Relaxed structures from a DFT study of the reaction I* + H* → HI(g) (recombinative desorption) at the two atoms of one dimer (Ge-I and Sn-H) on otherwise Cl-covered Ge(001)-2×1

They can include metastable forms and reference structures, such as a clean host or a free molecule. Learned potentials proposed many of the starting structures, and made any amorphous part.

A slab (Cl14Ge111H33ISn), relaxed in r2SCAN+rVV10 with the first 64 atoms held:
160
Lattice="16.001 0 0 0 16.001 0 0 0 25" pbc="T T F"
H 2 0.829 6
H 6 0.829 6
H 10.001 0.829 6
H 14.001 0.829 6
H 2 3.171 6
H 6 3.171 6
H 10.001 3.171 6
H 14.001 3.171 6
H 2 4.829 6
H 6 4.829 6
H 10.001 4.829 6
H 14.001 4.829 6
H 2 7.171 6
H 6 7.171 6
H 10.001 7.171 6
H 14.001 7.171 6
H 2 8.83 6
H 6 8.83 6
H 10.001 8.83 6
H 14.001 8.83 6
H 2 11.172 6
H 6 11.172 6
H 10.001 11.172 6
H 14.001 11.172 6
H 2 12.83 6
H 6 12.83 6
H 10.001 12.83 6
H 14.001 12.83 6
H 2 15.172 6
H 6 15.172 6
H 10.001 15.172 6
H 14.001 15.172 6
Ge 2 2 7
Ge 6 2 7
Ge 10.001 2 7
Ge 14.001 2 7
Ge 2 6 7
Ge 6 6 7
Ge 10.001 6 7
Ge 14.001 6 7
Ge 2 10.001 7
Ge 6 10.001 7
Ge 10.001 10.001 7
Ge 14.001 10.001 7
Ge 2 14.001 7
Ge 6 14.001 7
Ge 10.001 14.001 7
Ge 14.001 14.001 7
Ge 0 2 8.414
Ge 4 2 8.414
Ge 8.001 2 8.414
Ge 12.001 2 8.414
Ge 0 6 8.414
Ge 4 6 8.414
Ge 8.001 6 8.414
Ge 12.001 6 8.414
Ge 0 10.001 8.414
Ge 4 10.001 8.414
Ge 8.001 10.001 8.414
Ge 12.001 10.001 8.414
Ge 0 14.001 8.414
Ge 4 14.001 8.414
Ge 8.001 14.001 8.414
Ge 12.001 14.001 8.414
Ge 4.027 0 9.821
Ge 7.971 0 9.821
Ge 12.03 0 9.82
Ge 15.976 0 9.821
Ge 4.03 4 9.822
Ge 7.974 4.002 9.827
Ge 12.021 3.999 9.822
Ge 15.976 3.999 9.82
Ge 4.03 8 9.823
Ge 7.974 8.001 9.827
Ge 12.025 8 9.823
Ge 15.973 8.001 9.824
Ge 4.03 12.001 9.822
Ge 7.973 11.999 9.827
Ge 12.021 12.001 9.822
Ge 15.976 12.002 9.82
Ge 2.001 0 11.16
Ge 10.001 0 11.153
Ge 2.003 4 11.159
Ge 9.999 4.01 11.171
Ge 2.001 8.001 11.159
Ge 10.001 8 11.167
Ge 2.003 12.001 11.159
Ge 9.999 11.991 11.171
Ge 5.998 0 11.307
Ge 14.004 0 11.305
Ge 5.999 4.005 11.315
Ge 13.999 3.992 11.295
Ge 6 8.001 11.315
Ge 13.998 8 11.308
Ge 5.999 11.996 11.315
Ge 13.999 12.008 11.295
Ge 2.001 2.001 12.536
Ge 10.002 1.997 12.531
Ge 2.006 6 12.535
Ge 2.006 10.001 12.535
Ge 2.001 14.001 12.536
Ge 10.002 14.004 12.531
Ge 10.004 6.01 12.555
Ge 10.004 9.991 12.555
Ge 13.995 5.985 12.746
Ge 13.994 10.016 12.746
Ge 5.998 2 12.763
Ge 14.002 1.997 12.761
Ge 5.999 6.005 12.78
Ge 5.999 9.996 12.78
Ge 5.998 14.001 12.764
Ge 14.002 14.003 12.76
Ge 0.088 2 14.077
Ge 3.911 2 14.081
Ge 8.09 1.998 14.07
Ge 11.915 1.979 14.075
Ge 0.078 5.984 14.052
Ge 3.904 6.008 14.098
Ge 8.09 6.019 14.096
Ge 11.927 5.97 14.078
Ge 0.078 10.015 14.052
Ge 3.905 9.993 14.099
Ge 8.09 9.983 14.096
Ge 11.927 10.032 14.078
Ge 0.088 14.001 14.077
Ge 3.91 14.001 14.081
Ge 8.089 14.004 14.07
Ge 11.914 14.022 14.074
Ge 0.738 -0.001 15.332
Ge 3.259 0 15.335
Ge 8.734 0 15.332
Ge 11.254 0 15.336
Ge 0.735 4.001 15.332
Ge 3.257 3.999 15.338
Ge 8.742 3.996 15.322
Ge 11.263 3.976 15.306
Ge 0.681 7.999 15.288
Ge 3.196 8.001 15.349
Ge 0.734 11.999 15.331
Ge 3.257 12.002 15.338
Ge 8.742 12.005 15.321
Ge 11.263 12.026 15.306
Ge 8.663 8.001 15.422
Sn 11.335 8.001 15.61
H 11.926 8 17.21
Cl 11.992 4.057 17.336
Cl 15.858 7.999 17.282
Cl 11.991 11.945 17.337
Cl 3.991 0.001 17.358
Cl 7.99 0.002 17.35
Cl 11.994 0 17.357
Cl 15.998 0 17.352
Cl 8.037 3.944 17.356
Cl 3.996 4 17.359
Cl 15.993 4.01 17.351
Cl 3.727 8.001 17.434
Cl 3.996 12.004 17.359
Cl 15.992 11.991 17.351
Cl 8.035 12.056 17.354
I 7.548 8.006 17.679
